DFT results

Formula & Space group & System & Functional & Remark & Isotropic hyperfine coupling constant of ⁶⁷Zn [MHz] & Axial component (A∥ − A_iso)/2 of the ⁶⁷Zn hyperfine tensor [MHz] \\
\hline
wurtzite zinc monoxide & P6_3mc & Re atom occupying a Zn lattice site, charge +2, spin 3/2, about Cs symmetry, nucleus: Zn with 4 O at 1.90 to 2.15 Å, 3.02 Å from the atom with the most spin & PBEsol on HSE06 geometries & another electronic state than HSE06's; the isotropic part lacks core polarization & 10.9 & 0.18 \\